DFT results

According to r2SCAN, an O atom (bonded to 1 In, 1 Ga and 1 Zn; 3.01 Å from the defect) at interstitial H (charge -1; as H on metal; nearest metals In at 1.7 Å, Zn at 2.5 Å, Ga at 2.7 Å, Ga at 2.7 Å and Ga at 3.6 Å) in InGaZnO4 (amorphous, quench rate = 3 K/ps) (remark: such values missed their lab check; a learned potential made the glass; usually not the lowest form at this charge; includes a lasting rearrangement of the glass) has a ¹⁷O quadrupolar coupling constant C_Q of 3.65 MHz and an EFG asymmetry parameter η of 0.89.